Calculated properties

monoclinic Ni9CuAg2 [C2/m, #12] by MACE-MPA-0 (machine-learned potential) => shear sound speed (polycrystalline) 2.776 km s⁻¹, elastic-constant Debye temperature TD 402.0 K
orthorhombic Li2SrGeSe2S2 [Fmm2, #42] by PBEsol => shear sound speed (polycrystalline) 2.388 km s⁻¹, elastic-constant Debye temperature TD 283.1 K
orthorhombic Mg3CdTe2S2 [Cmm2, #35] by PET-MAD-S 1.6 (machine-learned potential) => shear sound speed (polycrystalline) 2.080 km s⁻¹, elastic-constant Debye temperature TD 228.3 K
Sr2Lu2Cu2SeS5 [Cm] by PET-OMAD-S (machine-learned potential) => shear sound speed (polycrystalline) 2.389 km s⁻¹, elastic-constant Debye temperature TD 287.6 K
monoclinic Sr2Pb3GeSb3As [Cm, #8] by MACE-MPA-0 (machine-learned potential) => shear sound speed (polycrystalline) 1.498 km s⁻¹, elastic-constant Debye temperature TD 154.9 K
orthorhombic TiCuZnSn [Pmmm, #47] by PBEsol => shear sound speed (polycrystalline) 2.909 km s⁻¹, elastic-constant Debye temperature TD 385.8 K
Cu2AlGaI8 [C2] by Hartree-Fock => shear sound speed (polycrystalline) 0.927 km s⁻¹, elastic-constant Debye temperature TD 82.01 K
Nb5VN3 [Cm] by PET-OMat-S (machine-learned potential) => shear sound speed (polycrystalline) 3.607 km s⁻¹, elastic-constant Debye temperature TD 507.1 K
monoclinic Cd4Se2STe [Pm, #6] by Stillinger-Weber (force field) => shear sound speed (polycrystalline) 2.281 km s⁻¹, elastic-constant Debye temperature TD 247.5 K
orthorhombic Mg2La3Ga [Cmmm, #65] by PBEsol => shear sound speed (polycrystalline) 2.083 km s⁻¹, elastic-constant Debye temperature TD 226.6 K
Ca2MgAl6C6 [P-31m] by PET-MAD-S 1.6 (machine-learned potential) => shear sound speed (polycrystalline) 5.862 km s⁻¹, elastic-constant Debye temperature TD 826.4 K
trigonal Ca3Fe2PbO9 [P-3m1, #164] by PBEsol => shear sound speed (polycrystalline) 3.197 km s⁻¹, elastic-constant Debye temperature TD 454.6 K
monoclinic ordered Ba0.125Sr0.875Sn2 [Pm, #6] by PET-OMAD-S (machine-learned potential) => shear sound speed (polycrystalline) 1.438 km s⁻¹, elastic-constant Debye temperature TD 152.1 K
monoclinic Cu2CdSiS2Te2 [C2, #5] by BEEF-vdW => shear sound speed (polycrystalline) 2.129 km s⁻¹, elastic-constant Debye temperature TD 244.6 K
monoclinic La4Ir4NiPd [C2/m, #12] by SevenNet-0 (machine-learned potential) => shear sound speed (polycrystalline) 1.229 km s⁻¹, elastic-constant Debye temperature TD 147.9 K
monoclinic Be2HgZnTe4 [Cm, #8] by PBEsol => shear sound speed (polycrystalline) 2.019 km s⁻¹, elastic-constant Debye temperature TD 225.1 K
triclinic Au4S4I3Br [P1, #1] by HSE06+D3(BJ) => shear sound speed (polycrystalline) 1.505 km s⁻¹, elastic-constant Debye temperature TD 168.1 K
tetragonal La2Lu4CuAg [I4mm, #107] by PET-OMat-S (machine-learned potential) => shear sound speed (polycrystalline) 1.515 km s⁻¹, elastic-constant Debye temperature TD 166.6 K
monoclinic Zn2CdHgS3Se [Pm, #6] by Stillinger-Weber (force field) => shear sound speed (polycrystalline) 2.378 km s⁻¹, elastic-constant Debye temperature TD 277.9 K
orthorhombic In2SMoO8 [Cmmm, #65] by PBEsol => shear sound speed (polycrystalline) 3.630 km s⁻¹, elastic-constant Debye temperature TD 540.2 K
triclinic NaAg2BiBrCl5 [P1, #1] by PET-OMat-S (machine-learned potential) => shear sound speed (polycrystalline) 1.129 km s⁻¹, elastic-constant Debye temperature TD 124.7 K
triclinic In2SnSe5 [P1, #1] by PBEsol => shear sound speed (polycrystalline) 1.432 km s⁻¹, elastic-constant Debye temperature TD 148.9 K
orthorhombic CsRb4I2Cl3 [Immm, #71] by PET-OMAD-S (machine-learned potential) => shear sound speed (polycrystalline) 1.341 km s⁻¹, elastic-constant Debye temperature TD 128.6 K
monoclinic Ca2In4S5O3 [Cm, #8] by PBEsol => shear sound speed (polycrystalline) 2.578 km s⁻¹, elastic-constant Debye temperature TD 321.4 K
BaFeRuO6 [P312] by PET-OMat-S (machine-learned potential) => shear sound speed (polycrystalline) 2.301 km s⁻¹, elastic-constant Debye temperature TD 311.1 K
CuAgCdGeS2Te2 [P1] by MACE-MPA-0 (machine-learned potential) => shear sound speed (polycrystalline) 1.637 km s⁻¹, elastic-constant Debye temperature TD 184.1 K
monoclinic Ca6Se3Te2S [C2/m, #12] by MACE-MPA-0 (machine-learned potential) => shear sound speed (polycrystalline) 2.772 km s⁻¹, elastic-constant Debye temperature TD 300.6 K
CaMn2Sn2 [I4/mmm] by HSE06 => shear sound speed (polycrystalline) 2.165 km s⁻¹, elastic-constant Debye temperature TD 246.4 K
HfRhPdCu [Pmmm] by PBEsol => shear sound speed (polycrystalline) 2.698 km s⁻¹, elastic-constant Debye temperature TD 367.5 K
orthorhombic Al4CSO3 [Cmc21, #36] by MACE-MPA-0+D3(BJ) (machine-learned potential) => shear sound speed (polycrystalline) 4.563 km s⁻¹, elastic-constant Debye temperature TD 640.5 K
monoclinic Cd2Zn2SeTe3 [Cm, #8] by PBEsol => shear sound speed (polycrystalline) 1.797 km s⁻¹, elastic-constant Debye temperature TD 194.4 K
monoclinic InGaBAlSb4 [Pm, #6] by PBEsol => shear sound speed (polycrystalline) 2.345 km s⁻¹, elastic-constant Debye temperature TD 258.4 K